Computed values

Calculations on manganese replacing silicon at a (112)[1-10] symmetrical tilt boundary in C11b MoSi2 (1.22 solute atoms per nm²) with DFT (PBEsol) (remark: the functionals differ on the solute's moment) yield a manganese solute magnetic moment of 2.89 μB.
Calculations on a Xe atom (no bond to the surface) of reacted XeF2 (split into Xe (with no bond to the surface) and 2 × F (on Co)) on clean Co(0001) (coverage 1.19 per nm²) with r2SCAN on r2SCAN+rVV10 geometries (remark: other products may be lower) yield a ground-state QTAIM charge of Xe of 0.03 e, a net Bader charge of the core-ionized xenon atom, core-hole charge included of 0.84 e and an increase in the adsorbate's Bader electron population with the core hole (an overestimate of the charge transfer) of 0.25.
With one-shot HSE06 on r2SCAN+rVV10 orbitals and geometries, we obtain for an unsupported (100) thin film of brookite-phase TiO2 with 6 cation layers (indexed on a 9.2 × 5.4 × 5.1 Å cell, with 1 × (O added as a peroxide) on each face per 28 Å² cell) (remark: not checked against measurements) a surface energy σ (mean of both faces, relative to the crystal and free O2 at 0 K) of 1.36 J/m^2, a peroxide formation energy per added O, referenced to the clean slab and O2 (negative = exothermic) of 0.673 eV and an IE shift vs. bare film (from bulk Ev, avg. of both faces) of 0.09 eV.
With r2SCAN meta-GGA, we obtain for an O atom (bonded to 3 Ga; 3.03 Å from the defect) at interstitial H (charge -1; as a hydroxyl; nearest metals Ga at 2.4 Å, Zn at 2.5 Å, Zn at 2.5 Å, Zn at 2.9 Å and Ga at 3.1 Å) in InGaZnO4 in a low-density amorphous state at 5.53 g/cm³ (remark: not checked against measurements; a learned potential made the glass; it may ionize in a larger cell; metals trap two of the electrons, and in HSE06 such forms are almost never as stable as charge +1; includes a lasting rearrangement of the glass; without the cell's charged background, about 0.2 eV higher per unit of positive charge; with the core hole its sign may differ) a ΔEB(O 1s, initial state) with respect to the pristine-film O average of -0.15 eV and an initial-state O 1s core-level shift (CLS) from the same atom's binding energy in the pristine structure of -0.30 eV.
Calculations on the MoOCl4* + Si* → MoOCl3* + SiCl* step on the (321) surface of Mo with r2SCAN+rVV10//rev-vdW-DF2 (remark: this method puts whole depositions too far uphill) yield a reaction energy E_rxn, non-interacting separate adsorbates of -0.26 eV.
With RPBE//rev-vdW-DF2, we obtain for CH2CO* → CHCO* + H* on Ru(10-15) (remark: not checked against measurements) a reaction energy E_rxn, non-interacting separate adsorbates of -0.36 eV.
With ωB97M-V/SMD//B3LYP-D4, we obtain for the In-Sb hydrolysis step in acidic wet etching of InSb (modeled by the InCl2(H2O)-SbH2 cluster) with aqueous H3O⁺ (3 further explicit waters, etchant at 1 mol/L, hydrolysis) (remark: this method missed its lab check; the metal has fewer neighbors than in many solids, so may react far more easily than its film; the metal may hold too few waters; ωB97M-V's barriers on metals are below measured ones) a gas-phase electronic contribution to the activation free energy at 25 °C of 71.0 kJ/mol, a ΔΔG‡_solv (continuum model, 25 °C) of -21.7 kJ/mol, a zero-point component ΔE_ZPE of the Gibbs activation energy at 25 °C of -0.5 kJ/mol, a thermal enthalpy part of the Gibbs energy barrier at 25 °C of -4.2 kJ/mol and an entropic component of the activation free energy (−TΔS, 25 °C) of 64.1 kJ/mol.
With r2SCAN+rVV10//PBE0-D3(BJ), we obtain for the gas-phase reaction Al(CH3CH(CH2)CH3)2(CH3) → Al(CH3CH(CH2)CH3)(CH3) + CH3CH(CH2)CH3 (remark: not checked against measurements) a ΔH_rxn at 298 K of 299.9 kJ/mol.
Calculations on an O atom (bonded to 1 In and 3 Zn; 3.17 Å from the defect) at an O vacancy holding one H (charge +1; as H on metal; the missing O was bonded to 2 In and 2 Zn; nearest metals Zn at 1.8 Å, Zn at 1.9 Å, In at 2.2 Å, In at 2.6 Å and Ga at 3.4 Å) in amorphous In-Ga-Zn-O (In:Ga:Zn = 2:1:2) with LAK on r2SCAN geometries (remark: such values missed their lab check; a learned potential made the glass) yield a ¹⁷O C_Q of 1.43 MHz.
With HSE06 hybrid DFT, we obtain for Mg on Si's site next to Sn on Si's site in alpha-quartz SiO2 [P3221] (net spin 1 μB at charge -1 and 0 μB at charge -2, in a metastable form at charge -2) a generalised configuration coordinate offset ΔQ between the -1 and -2 charge states of 4.59 amu^½ Å and a max. atomic displacement, -1/-2 of 0.43 Å.
With RPBE-D3//r2SCAN+rVV10, we obtain for Si2H6 on clean Si(100)-p(2×2) with buckled dimers (coverage 0.85 per nm², reacted: split into 2 × SiH3 (on Si), 1 Si-Si bond opened) (remark: the same calculation in r2SCAN+rVV10 missed its lab check; other products may be lower) a reactive chemisorption energy, gas-phase reference (negative = exothermic) of -2.23 eV.
With r2SCAN+rVV10 on rescaled r2SCAN geometries, we obtain for S trapped at a vacancy of Ru in RuSi [Pm-3m] (remark: not checked against measurements; the small cell strains the interstitial, raising its energy) a common logarithm of the vacancy content per matrix atom that puts half of the S in S–vacancy complexes at 100 °C of -50.5, a common logarithm of the vacancy content per matrix atom that puts half of the S in S–vacancy complexes at 400 °C of -28.3 and a common logarithm of the vacancy content per matrix atom that puts half of the S in S–vacancy complexes at 800 °C of -18.1.